First-principles data

When the aqueous cleavage of the Si-O bond of SiF3-OSi(OSiH3)3 (a cluster model of SiO2) by H3PO4 (3 further explicit waters, etchant at 1 mol/L, associative path) is calculated with ωB97M-V/SMD//B3LYP-D4 (remark: this method missed its lab check), the free energy of intermediate 1 (adduct) at 25 °C with respect to the separated reactants is 6.0 kJ/mol.
We ran PBE0-D3(BJ)/SMD//B3LYP-D4 on Ge-Ge bond cleavage in Ge(GeH3)(OH)2-GeH3 (a cluster model of germanium) by HF2⁻ in aqueous solution (associative pathway, 3 additional explicit waters, etchant concentration 1 mol/L) (remark: this method missed its lab check) and found that its free energy of intermediate 1 (adduct) at 25 °C with respect to the separated reactants is 39.1 kJ/mol, its ΔG_TS2 (Ge-Ge breaking, T = 25 °C, relative to the free reactants) is 112.3 kJ/mol, its relative Gibbs energy ΔG of INT2 (bond cleaved, incoming group bound to the central atom, 25 °C, separated reactants as zero) is 105.4 kJ/mol and its free energy of the H-transfer transition state TS3 relative to the isolated reactants at 25 °C is 108.7 kJ/mol.
When Si–As bond rupture of SiF3–AsH2, a Si:As cluster model, by water-solvated HF2⁻ (associative pathway, 3 additional explicit waters, etchant concentration 1 mol/L) is calculated with LC-ωPBE-D3(BJ)/SMD//B3LYP-D4 (remark: this method missed its lab check), the free energy of intermediate 1 (adduct) at 25 °C with respect to the separated reactants is -6.2 kJ/mol, the G(TS2) − G(separated reactants) for the Si–F bond-forming and H-transfer step at 25 °C is 15.3 kJ/mol, the G_rel of intermediate 2 (adduct, 25 °C, reference: reactants at infinite separation) is -3.5 kJ/mol, the ΔG of TS3 vs. separated reactants (Si-As bond breaking, 2 H transfers, 25 °C) is 1.5 kJ/mol and the Gibbs free energy of the product complex relative to the separated reactants at 25 °C is -111.6 kJ/mol.
When the aqueous cleavage of the Si-Si bond of SiH2(OH)-Si(SiH3)2GeH3 (a cluster model of SiGe) by HF2⁻ (3 further explicit waters, etchant at 1 mol/L, associative path) is calculated with PBE0-D3(BJ)/SMD//B3LYP-D4 (remark: this method missed its lab check), the free energy of intermediate 1 (adduct) at 25 °C with respect to the separated reactants is 35.5 kJ/mol, the relative Gibbs energy ΔG of INT2 (bond cleaved, incoming group bound to the central atom, 25 °C, separated reactants as zero) is 24.3 kJ/mol and the free energy of the H-transfer transition state TS3 relative to the isolated reactants at 25 °C is 35.9 kJ/mol.
We ran r²SCAN-D4/SMD//B3LYP-D4 on Nb–N bond scission in NbO(OH)2-NHNbO(OH)2 (oxidized Nb nitride surface cluster) by aqueous H2O2 with retention of the O–O bond (3 additional explicit waters, etchant concentration 1 mol/L, via initial coordination of the entering group to the metal) (remark: this method missed its lab check; includes the metal's uptake of water; the metal may hold too few waters; forms with a further bridge, which can be much lower, were left out) and found that its Gibbs free energy at 25 °C of intermediate Int1 (after the metal binds a new ligand other than water, before bond cleavage) referenced to the infinitely separated reactants is -76.4 kJ/mol, its G(TS2) − G(separated reactants) for H transfer at 25 °C is -73.3 kJ/mol, its relative free energy of the bond-intact second intermediate bearing a new non-aqua ligand on the metal (25 °C, sum of isolated reactants set to zero) is -83.3 kJ/mol and its Gibbs free energy change from the isolated reactants to the third transition state (coupled Nb-N cleavage and H transfer) at 25 °C is -77.4 kJ/mol.
We ran r²SCAN-D4/SMD//B3LYP-D4 on the combined attack of HF and H3O⁺ on a Zr(OH)3-OZr(OH)3 cluster representing ZrO2 with Zr–O bond rupture in aqueous medium (3 more waters included explicitly, 1 mol dm⁻³ etchant with its components already associated, metal first takes up the new ligand) (remark: this method missed its lab check; includes the metal's uptake of water; the metal may hold too few waters; forms with a further bridge, which can be much lower, were left out) and found that its Gibbs free energy at 25 °C of intermediate Int1 (after the metal binds a new ligand other than water, before bond cleavage) referenced to the infinitely separated reactants is -161.1 kJ/mol, its relative Gibbs energy of TS2 (2 H transfers, 25 °C, separated reactants = 0) is -128.1 kJ/mol, its relative free energy of the bond-intact second intermediate bearing a new non-aqua ligand on the metal (25 °C, sum of isolated reactants set to zero) is -162.3 kJ/mol and its G_rel of the 3rd TS (Zr-O bond-breaking step, T = 25 °C, zero at isolated reactants) is -117.6 kJ/mol.
We ran PBE0-D3(BJ)/SMD//B3LYP-D4 on the reaction of HCl with Ge(OH)–OGeOH (model compound for GeO) that cleaves the Ge–O linkage in aqueous solution (extra explicit H2O: 3, etchant: 1 mol/L, preassociated, mechanism: associative) (remark: this method missed its lab check) and found that its free energy of intermediate 1 (adduct) at 25 °C with respect to the separated reactants is -29.5 kJ/mol, its G(TS2) − G(separated reactants) for H transfer at 25 °C is -13.4 kJ/mol, its G_rel of intermediate 2 (adduct, 25 °C, reference: reactants at infinite separation) is -19.5 kJ/mol, its free energy of the H-transfer transition state TS3 relative to the isolated reactants at 25 °C is -12.4 kJ/mol, its Gibbs free energy of the third intermediate (adduct) relative to the separated reactants at 25 °C is -22.1 kJ/mol and its Gibbs energy of the fourth transition state relative to the separated reactants (Ge-Cl forms and Ge-O breaks, 25 °C) is -3.5 kJ/mol.
When the aqueous cleavage of the Si-Si bond of SiF3-Si(SiH3)2GeH3 (a cluster model of SiGe) by OH⁻ (3 further explicit waters, etchant at 1 mol/L, associative path) is calculated with ωB97M-V/C-PCM//B3LYP-D4 (remark: this method missed its lab check), the free energy of intermediate 1 (adduct) at 25 °C with respect to the separated reactants is -76.7 kJ/mol, the Gibbs free energy of TS2 (Si–O bond formation) relative to the separated reactants at 25 °C is -48.9 kJ/mol, the G_rel of intermediate 2 (adduct, 25 °C, reference: reactants at infinite separation) is -47.8 kJ/mol, the relative Gibbs energy of transition state 3 (separated reactants = 0), Si–Si bond cleavage, 25 °C is -27.9 kJ/mol, the Gibbs energy at 25 °C of the third reaction intermediate (bond broken, new group bonded to the center) minus that of the separated reactants is -61.3 kJ/mol and the Gibbs free energy of the fourth transition state (H transfer) relative to the separated reactants at 25 °C is -50.4 kJ/mol.